- beta-gallia [C2/m, No. 12], P_O, charge +2, spin 1/2, on the O site with 3 Ga at a mean 1.91 Å, about C1 symmetry, nucleus: P with 1 O at 1.64 Å and 2 Ga at 2.24 to 2.38 Å, part of the defect and with the most spin: DD-PBE0 on HSE06 geometries (remark: this charge is never the stable one; the isotropic part lacks core polarization) isotropic hfcc a(³¹P) 175 MHz, ³¹P dipolar HFC A_dip (A∥ = A_iso + 2A_dip) 246 MHz
- reaction Ni(tmeda)(C2H4)Cl* → Ni(tmeda)Cl* + C2H4* on Al/Ni-terminated NiAl(110), tmeda: tetramethylethylenediamine: rev-vdW-DF2 (remark: this method missed its lab check; a bond is so stretched that an adsorbate may be little more than its pieces; only an estimate, as no saddle converged) activation barrier relative to the adsorbed reactant 0.15 eV
- acid hydrolysis of the Ga–P bond in the GaP cluster model Ga(OH)₂(H₂O)-PH₂ by aqueous H₃O⁺, hydrolysis reaction, 3 additional explicit waters, etchant concentration 1 mol/L: ωB97M-V/SMD//B3LYP-D4 (remark: this method missed its lab check; includes the metal's uptake of water; the metal may hold too few waters) electronic energy of the reactant complex relative to the isolated reactants -90.4 kJ/mol, electronic energy of the first transition state relative to the separated reactants (H transfer) -9.9 kJ/mol, electronic energy of the intermediate relative to the separated reactants (with the bond whole and no new group other than water on the metal) -57.7 kJ/mol, relative electronic energy of TS2 (Ga-P scission, separated reactants as zero) -64.3 kJ/mol, E_el(product complex) − E_el(separated reactants) -67.4 kJ/mol
- initially bare Si(100), with buckled dimers (p(2×2)), then modified (added HF: 5.1 per nm²), recoil ejection of SiF2 from the surface, kick along the outward normal to the group SiF2 as a whole, which has 2 Si-Si bonds to the surface and whose Si lies 1.37 Å below the highest atom, 1.18 nm² cell at 0 K: RPBE on r2SCAN geometries (remark: the same calculation in r2SCAN missed its lab check on differences between elements' cohesive energies) single-point removal energy of neutral SiF₂ with no geometry optimization 2.77 eV
- ScAl₇N₈ [Cm, No. 8], Ti_Sc, ordered alloy: DD-RSH-CAM d_NN(Ti–N) at q = +1 1.89 Å, Ti displacement from the ideal lattice site, charge state +1 0.02 Å, d_NN(Ti–N) at q = 0 1.97 Å, Ti displacement from the ideal lattice site, charge state 0 0.04 Å, d_NN(Ti–N) at q = -1 2.07 Å, Ti displacement from the ideal lattice site, charge state -1 0.09 Å
- HfF₄ on the bare tungsten (110) surface, 0.88 intact molecules per nm²: r2SCAN+rVV10 surface distortion energy 0.34 eV, molecular deformation energy on adsorption 2.93 eV, interaction energy between the distorted adsorbate and distorted surface -5.45 eV, E_ads,nl (nonlocal dispersion part of the adsorption energy) -0.48 eV, adsorption ΔZPE 0.03 eV, highest adsorbate harmonic frequency 636 cm⁻¹
- hydroxylated α-phase Al₂O₃(0001) with 15.3 bridging OH per nm², after replacing 10.2 OH per nm² with F, A = 1.37 nm² per surface cell: HSE06//r2SCAN+rVV10 E_HOMO of the slab's top half (vs. vacuum level) -9.15 eV, E_LUMO − E_vac for the upper half of the slab -0.85 eV
- gas-phase ion-pair formation e⁻ + IrCp(CO)(py) → IrCp(CO)⁻ + pyridine⁺ + e⁻, py: pyridine: ωB97M-V//ωB97X-D3(BJ) (remark: not checked against measurements) 0 K thermochemical limit for the reaction 9.38 eV
- gas-phase ion-pair formation e⁻ + InMeEt → InEt⁺ + CH3⁻ + e⁻: PBE0-D3(BJ)//ωB97X-D3(BJ) (remark: not checked against measurements) 0 K thermochemical limit for the reaction 8.07 eV
- the reaction H2O* → OH* + H* on Si-terminated tetragonal MoSi2(112) precovered with 7.3 O per nm², 1.24 nm² cell: harmonic transition-state theory on r2SCAN+rVV10//rev-vdW-DF2 (remark: the same calculation in rev-vdW-DF2 missed its lab check on clean surfaces' barriers; the layer has a lower arrangement that the search missed; the barrier may be too high, as the path starts above the reactants' lowest state; the surface itself rearranges; counts from the reactant's rearranged layer; the top may be too high, as its layer is in a higher form than the reactant's; may include a further rebuilding of the surface; any barrier to entering the layer is left out) log10(reaction probability per collision from the gas) at 300 °C, site blocking by the layer ignored -3.5
- Y on Te's site in free-standing monolayer 2H-MoTe2: r2SCAN+rVV10 most stable charge state for E_F at midgap 0.00 e
- clean TiN(100), tricarbonyl(trimethylenemethane)ruthenium adsorbed on a full inhibitor layer of 1,2,4-triazole (bound by triazole → C2H2N3* + ½ H2; 5.6 per nm²), slab cell with a surface area of 1.78 nm²: optB88-vdW//r2SCAN+rVV10 (remark: not checked against measurements) adsorption energy for molecular (undissociated) adsorption, negative if favourable -0.74 eV
- InGaZnO₄ quenched into the amorphous state at 3 K ps⁻¹, O atom (bonded to 2 In, 1 Ga and 1 Zn at 1.93 to 2.27 Å), defect-free, melt-quenched sample 5: r²SCAN (remark: such values missed their lab check; a learned potential made the glass) ¹⁷O quadrupole coupling constant (C_Q) -2.11 MHz, EFG asymmetry parameter η 0.40
- splitting of a free ZrCl₂I molecule into neutral ZrClI and Cl fragments: PBE0-D3(BJ)//ωB97X-D3(BJ) (remark: not checked against measurements) dissociation energy at 0 K 5.18 eV
- one Zr atom on freestanding single-layer h-BN with an isolated B monovacancy: RPBE on r2SCAN+rVV10 geometries (remark: not checked against measurements; leaving the opening costs more) cross-layer diffusion barrier starting at the landing site 2.16 eV
- the gas-phase oxidative addition Ni(CO)3 + CH3CH2I → Ni(C2H5)I(CO)3: r2SCAN-D4//ωB97X-D3(BJ) (remark: the same calculation in ωB97M-V missed its lab check on transition metals' reaction enthalpies; the path may end in a higher isomer of the product) ΔH_rxn at 298 K -21.9 kJ/mol
- near-interfacial V_In defect with one H atom added, a-Al₂O₃ on a-In₃GaZn₂O₈, 2.3 Å from interface 1 on the amorphous In₃GaZn₂O₈ side: r²SCAN (remark: one site in one model; includes a wider rearrangement of the stack; the defect moves or rebonds away from this site; not checked against measurements) detachment energy of hydrogen as a free atom, with the charge state staying at +2 4.46 eV, detachment energy of hydrogen as a free atom, with the charge state staying at -2 4.66 eV, binding energy of H relative to a free H atom (positive if bound), Fermi level at the CBM of amorphous In₃GaZn₂O₈ 4.45 eV
- the reaction CH2CCHCCH* → CH2CCHC* + CH* on Al-terminated θ-CuAl2(001): harmonic transition-state theory on rev-vdW-DF2 (remark: this method missed its lab check on barriers) log10 k_fwd (s⁻¹) at 200 °C 2.0, log10 k_fwd (s⁻¹) at 300 °C 3.9, log10 k_fwd (s⁻¹) at 400 °C 5.3, log10 of the reactive sticking coefficient at 300 °C 0.0
- polar orthorhombic (Pca21) HfO2 with Zr on 75% of the cation sites, stress-free, one quasi-random Zr24Hf8O64 cell, lowest unconstrained path found for polarization reversal in 32 formula units: HSE06 on r2SCAN+rVV10 geometries theoretical electronic band gap (at the transition state) 5.89 eV
- a-Si₃N₄ with 4.3 NH₂/nm² and 4.3 NH/nm², (ethylcyclopentadienyl)(pyrrolyl)ruthenium adsorbed on a full inhibitor layer of acetylacetone (enol) (bound by Hacac + NH2* → C5H7O2* + NH3; 3.4 per nm²), 1.16 nm² slab cell, gas phase at 10 Pa: transition-state theory on HSE06-D3(BJ)//r2SCAN+rVV10 (remark: not checked against measurements; one patch of a glass that a learned potential made; the slab has a lower form; with estimated vibrations) log10 of the equilibrium site occupancy (fraction of sites) by the intact molecule at 250 °C, neglecting reactions -7.8
- methyl-functionalized amorphous SiO₂ (model of SiOCH) with 2.8 Si-CH₃/nm² and 1.4 OH/nm², 1-hexyne adsorbed, 1.45 nm² slab cell, gas phase at 10 Pa: transition-state theory on ωB97M-V//r2SCAN+rVV10 (remark: not checked against measurements; one patch of a glass that a learned potential made; the slab may have a lower form) log10 of the equilibrium site occupancy (fraction of sites) by the intact molecule at 250 °C, neglecting reactions -5.9
- CoOF₂⁺ → O⁺ + CoF₂ in the gas phase: ωB97M-V//ωB97X-D3(BJ) (remark: not checked against measurements; unsure, as CCSD(T) disagrees; spin-contaminated; lacks the spin-orbit correction) ΔE of dissociation at 0 K 3.46 eV
- a-HfO₂ with an OH site density of 6.7 sites/nm², H2O adsorbed on a full inhibitor layer of pivalic acid (bound by tBuCOOH + OH* → C5H9O2* + H2O; 3.3 per nm²), slab cell with a surface area of 1.19 nm²: r2SCAN+rVV10 (remark: one patch of a glass that a learned potential made) d_min(O_molecule–Hf_surface) 2.34 Å, d_min(H_molecule–O_surface) 1.87 Å, net Bader charge on the adsorbed molecule 0.02 e
- gas-phase reaction e + MoO₂(OH) → MoO(OH) + O⁺ + 2e: B2GP-PLYP-D3(BJ)//ωB97X-D3(BJ) (remark: not checked against measurements) 0 K thermochemical limit for the reaction 20.17 eV
- gaseous Mo(CH2CHCH2)(SiH2Cl)CpCl(CO): ωB97X-D3(BJ) electric dipole magnitude 6.52 D
- the gas-phase dissociative ionization e⁻ + ZrH2Cl2 → ZrH2Cl⁺ + Cl + 2 e⁻: PBE0-D3(BJ)//ωB97X-D3(BJ) (remark: not checked against measurements) 0 K thermochemical limit for the reaction 12.65 eV
- outward diffusion of C at the Ru/Si-terminated CsCl-type RuSi(110) surface, θ_C = 1.4 nm⁻², IS: lowest subsurface minimum at depth ≤ 2.15 Å, FS: lowest on-surface minimum: rev-vdW-DF2 + harmonic transition-state theory (remark: not checked against measurements) log₁₀ rate constant (s⁻¹) at 200 °C 11.3, log₁₀ rate constant (s⁻¹) at 300 °C 11.7, log₁₀ rate constant (s⁻¹) at 400 °C 11.9
- the reaction CH3C(O)O* + O* → CH2C(O)O* + OH* on Co(0001): r2SCAN+rVV10//rev-vdW-DF2 (remark: the same calculation in rev-vdW-DF2 missed its lab check) activation energy relative to the separately adsorbed reactants 0.94 eV
- gas-phase reaction GaBr3 + NH3 → GaBr2(NH2) + HBr: CCSD(T)//PBE0-D3(BJ) (remark: not checked against measurements) enthalpy of reaction at 298 K 66.8 kJ/mol
- the gas-phase ion-pair formation e⁻ + MoS → Mo⁺ + S⁻ + e⁻: CCSD(T)//ωB97X-D3(BJ) (remark: not checked against measurements) 0 K thermochemical limit for the reaction 8.79 eV
- single Ag atom adsorbed on Ir(111): transition-state theory on r2SCAN+rVV10 (remark: this method missed its lab check on barriers; only a scale, as the barrier is under 3 kT) hop frequency per pathway in the easiest direction at 250 °C 1.1e+11 s⁻¹, hop frequency per pathway in the easiest direction at 400 °C 2e+11 s⁻¹
- AlN (aluminum nitride), Ru_Al, total magnetic moment 1 μB for q = 0 and 2 μB for q = -1: r2SCAN + one-dimensional multiphonon theory with HSE06 coupling (remark: the spin is unsure; other routes probably dominate; such values missed their lab check badly, and real capture can be far faster) direct multiphonon electron capture cross-section at 300 K, charge state 0 9.4e-22 cm²